DFT results

| Crystal | System | Method | d(Mn–S) [Å] |
|---|---|---|---|
| gaseous MnS⁺ | quintet, cation of: manganese monosulfide | ωB97X-D3(BJ) | 2.137 |